Calculated properties

Crystal & System & Functional & Fluorine–nitrogen separation in the transition state for the bond that breaks [Å] & ν_imag(TS) (lower bound) [1/cm] \\
\hline
bare (110)-oriented GaAs substrate & etch step NF3(g) → F (on 1 Ga) + NF2 (on 1 As) (NF3 breaking its N-F bond), computational cell spanning 1.35 nm² in the surface plane & r2SCAN+rVV10 & 1.58 & 274 \\